DFT results

## a free-standing (010) film of 6 cation layers cut from non-polar orthorhombic (Pbcn) Hf0.5Zr0.5O2, indexed on a 4.9 × 5.7 × 5.2 Å cell, Hf and Zr in alternate planes, with 1 H2O taken up on each face per 26 Å² cell
r²SCAN on r²SCAN+rVV10 geometries results
remark: not checked against measurements; it may have no barrier to the lower form; only metastable
energy with respect to the bulk monoclinic (P21/c) phase and isolated H2O at 0 K: 272.0 meV per cation